{"formula": "zinc oxide", "case": "Tc-for-Zn substitution, charge +2, spin 1/2, about Cs symmetry, nucleus: O with 1 Tc at 1.84 Å and 3 Zn at 2.08 to 2.19 Å, 1.84 Å from the atom with the most spin", "xc": "HSE06", "remark": "the ground state is unsure", "¹⁷O principal hyperfine coupling constant (smallest in magnitude) [MHz]": 9.01, "¹⁷O A-tensor eigenvalue of intermediate magnitude [MHz]": 11.4, "¹⁷O HFC principal value A_ii (greatest in magnitude) [MHz]": -35.9, "A_iso^core(¹⁷O) [MHz]": 10.3}
{"formula": "β-gallium oxide", "case": "Ca-for-Ga substitution complexed with a Li-for-Ga substitution, charge 0, spin 1/2, on the Ga site with 4 O at a mean 1.84 Å and the Ga site with 6 O at a mean 2.00 Å, about C1 symmetry, nucleus: O with 3 Ga at 1.84 to 1.94 Å, 2.57 Å from the atom with the most spin", "xc": "HSE06", "¹⁷O principal hyperfine coupling constant (smallest in magnitude) [MHz]": -1.06, "¹⁷O A-tensor eigenvalue of intermediate magnitude [MHz]": -1.18, "¹⁷O HFC principal value A_ii (greatest in magnitude) [MHz]": -8.36, "A_iso^core(¹⁷O) [MHz]": 1.52}
{"formula": "sinoite (disilicon dinitride oxide)", "case": "F-for-O substitution complexed with a F-for-O substitution, charge -1, spin 1/2, about Cs symmetry, nucleus: O with 2 Si at 1.63 to 1.64 Å, 3.86 Å from the atom with the most spin, mean of 2 alike", "xc": "HSE06", "remark": "this charge is never the stable one", "¹⁷O principal hyperfine coupling constant (smallest in magnitude) [MHz]": -4.26, "¹⁷O A-tensor eigenvalue of intermediate magnitude [MHz]": -4.29, "¹⁷O HFC principal value A_ii (greatest in magnitude) [MHz]": -5.07, "A_iso^core(¹⁷O) [MHz]": 0.06}
{"formula": "tetragonal strontium titanate", "sg": "#140", "case": "Ir-for-Ti substitution, charge 0, spin 1/2, about C1 symmetry, nucleus: O with 1 Ir at 1.95 Å, 1 Ti at 2.00 Å and 3 Sr at 2.65 to 2.77 Å, 1.95 Å from the atom with the most spin", "xc": "HSE06", "remark": "some of the distortion may be the host's own", "¹⁷O principal hyperfine coupling constant (smallest in magnitude) [MHz]": 7.70, "¹⁷O A-tensor eigenvalue of intermediate magnitude [MHz]": 9.62, "¹⁷O HFC principal value A_ii (greatest in magnitude) [MHz]": -37.1, "A_iso^core(¹⁷O) [MHz]": 12.1}
{"formula": "m-zirconia", "case": "Cr-for-Zr substitution, charge -2, spin 2, about C1 symmetry, nucleus: O with 1 Cr at 2.12 Å and 3 Zr at 2.14 to 2.25 Å, 2.12 Å from the atom with the most spin", "xc": "HSE06", "¹⁷O principal hyperfine coupling constant (smallest in magnitude) [MHz]": -0.11, "¹⁷O A-tensor eigenvalue of intermediate magnitude [MHz]": 1.27, "¹⁷O HFC principal value A_ii (greatest in magnitude) [MHz]": 2.11, "A_iso^core(¹⁷O) [MHz]": -0.11}
{"formula": "hexagonal La2O3", "sg": "P-3m1", "case": "Ge on La's site next to interstitial O, charge 0, spin 1/2, about C1 symmetry, nucleus: O with 4 La at 2.31 to 2.62 Å, part of the defect, 5.65 Å from the atom with the most spin", "xc": "HSE06", "remark": "this charge is never the stable one", "¹⁷O principal hyperfine coupling constant (smallest in magnitude) [MHz]": 0.07, "¹⁷O A-tensor eigenvalue of intermediate magnitude [MHz]": 0.09, "¹⁷O HFC principal value A_ii (greatest in magnitude) [MHz]": -0.10, "A_iso^core(¹⁷O) [MHz]": 0.00}
{"formula": "cubic Y2O3", "sg": "Ia-3", "case": "Si on Y's site next to Si on Y's site, charge +1, spin 1/2, on the Y site with 6 O at a mean 2.28 Å and the Y site with 6 O at a mean 2.28 Å, about C1 symmetry, nucleus: O with 1 Si at 1.66 Å and 3 Y at 2.56 to 2.81 Å, 2.56 Å from the atom with the most spin", "xc": "HSE06", "remark": "this charge is never the stable one", "¹⁷O principal hyperfine coupling constant (smallest in magnitude) [MHz]": -29.7, "¹⁷O A-tensor eigenvalue of intermediate magnitude [MHz]": -30.2, "¹⁷O HFC principal value A_ii (greatest in magnitude) [MHz]": -34.2, "A_iso^core(¹⁷O) [MHz]": 0.27}
{"formula": "magnesium oxide", "case": "Ga-for-Mg substitution complexed with H in an interstitial position, charge -1, spin 1/2, about C3v symmetry, nucleus: O with 6 Mg at 2.03 to 2.19 Å and 1 H at 2.09 Å, 3.7 Å from the atom with the most spin", "xc": "HSE06", "remark": "this charge is never the stable one", "¹⁷O principal hyperfine coupling constant (smallest in magnitude) [MHz]": -18.4, "¹⁷O A-tensor eigenvalue of intermediate magnitude [MHz]": -18.4, "¹⁷O HFC principal value A_ii (greatest in magnitude) [MHz]": -30.0, "A_iso^core(¹⁷O) [MHz]": 2.88}
{"formula": "m-hafnium oxide", "case": "Ti-for-Hf substitution complexed with a native O interstitial, charge +1, spin 1/2, about C1 symmetry, nucleus: O with 3 Hf at 2.06 to 2.12 Å and 1 O at 2.22 Å, 2.22 Å from the atom with the most spin", "xc": "HSE06", "¹⁷O principal hyperfine coupling constant (smallest in magnitude) [MHz]": -1.10, "¹⁷O A-tensor eigenvalue of intermediate magnitude [MHz]": -1.41, "¹⁷O HFC principal value A_ii (greatest in magnitude) [MHz]": -82.9, "A_iso^core(¹⁷O) [MHz]": 23.1}
{"formula": "InGaZnO4", "sg": "P2/m", "case": "vacancy of O, Ga and Zn ordered in rows, charge +1, spin 1/2, on the O site with 3 In and 1 Zn at a mean 2.12 Å, about Cs symmetry, nucleus: O with 1 Ga at 1.99 Å and 3 In at 2.18 to 2.23 Å, 2.18 Å from the atom with the most spin, mean of 2 alike", "xc": "HSE06", "remark": "this charge is never the stable one", "¹⁷O principal hyperfine coupling constant (smallest in magnitude) [MHz]": -57.9, "¹⁷O A-tensor eigenvalue of intermediate magnitude [MHz]": -59.0, "¹⁷O HFC principal value A_ii (greatest in magnitude) [MHz]": -84.1, "A_iso^core(¹⁷O) [MHz]": 5.54}
{"formula": "HfSiO4", "sg": "I41/amd", "case": "Si on Hf's site next to Si on Hf's site, charge +3, spin 3/2, about C1 symmetry, nucleus: O with 1 Si at 1.70 Å and 1 Hf at 2.36 Å, with the most spin", "xc": "HSE06", "¹⁷O principal hyperfine coupling constant (smallest in magnitude) [MHz]": 28.6, "¹⁷O A-tensor eigenvalue of intermediate magnitude [MHz]": 30.1, "¹⁷O HFC principal value A_ii (greatest in magnitude) [MHz]": -101, "A_iso^core(¹⁷O) [MHz]": 37.0}
{"formula": "α-Al2O3", "sg": "R-3c", "case": "N on O's site next to Zr on Al's site, charge -1, spin 1/2, about C1 symmetry, nucleus: O with 3 Al at 1.80 to 1.95 Å and 1 Zr at 2.09 Å, 2.09 Å from the atom with the most spin", "xc": "HSE06", "¹⁷O principal hyperfine coupling constant (smallest in magnitude) [MHz]": 5.51, "¹⁷O A-tensor eigenvalue of intermediate magnitude [MHz]": 6.00, "¹⁷O HFC principal value A_ii (greatest in magnitude) [MHz]": -13.7, "A_iso^core(¹⁷O) [MHz]": 3.55}